DFT results

formula  symmetry  system  theory  E_strain [meV atom⁻¹]  tension-positive uniaxial stress [GPa]
monoclinic Zn2Cd3Se3Te2  Cm  -2.25% uniaxial strain along [100]  Stillinger-Weber (force field)  3.465  -1.760